Calculated properties

CoF₆In (R3̄, no. 148), neutral cobalt-on-indium antisite (CoIn), cell size N_atoms = 32 by r2SCAN (remark: doubtful: the cells may differ in a second way, such as a distortion that only some of them made, so their differences needn't come from the stated change) => density of states within about 0.4 eV of the Fermi level 0.213 states/eV per atom
Zr4Mo4CN7 (Pm), neutral N interstitial, 32-atom cell by r²SCAN+rVV10 => density of states within about 0.4 eV of the Fermi level 0.331 states/eV per atom
CaPt₈Y₃ (P3m1, no. 156) by MS-B86bl => density of states within about 0.4 eV of the Fermi level 0.627 states/eV per atom
NbS₆SnTi (Cm, no. 8) by v2-sregTM => density of states within about 0.4 eV of the Fermi level 0.360 states/eV per atom
InPdTi₆ (Pm3̄, no. 200), neutral indium vacancy (VIn), cell size N_atoms = 32 by HSE06 => density of states within about 0.4 eV of the Fermi level 0.710 states/eV per atom
Pt₅Sn (Cmmm, no. 65) by WC => density of states within about 0.4 eV of the Fermi level 0.809 states/eV per atom
PtRu₅ (P6̄2m, no. 189), gold dopant on a ruthenium site (AuRu) (next to 3 Pt and 9 Ru), 1 in every 30 substituted by r²SCAN+SOC => density of states within about 0.4 eV of the Fermi level 0.943 states/eV per atom
MoNb₅Ti₂ (I4/mmm, no. 139), tantalum dopant on a niobium site (TaNb) (14-fold site), 1 in every 20 substituted by MS0 => density of states within about 0.4 eV of the Fermi level 1.421 states/eV per atom